First-principles data

Calculations on MnRuBe4 (space group F-43m) with r²SCAN yield an unscreened Drude plasma energy of 3.84 eV, a lowest plasmon energy of 21.28 eV, a percentage of solar radiation absorbed by an opaque slab of 45 %, a visible light transmittance of a 10 nm film of 14 % and a mean imaginary dielectric constant ε₂ due to interband transitions at wavelengths of 800 to 2500 nm of 30.
Calculations on Sb2Te2S (space group R-3m) with HSE06 with spin–orbit coupling yield a conduction-band effective mass along the lightest axis of 0.056 mₑ, a conduction-band effective mass along the heaviest axis of 0.18 mₑ, an electron density-of-states effective mass of 0.064 mₑ, a 300 K effective density of conduction-band states N$_{C}$ of 4.1e+17 per cm³, an effective hole mass of 0.10 mₑ and a hole effective mass along the lightest direction of 0.092 mₑ.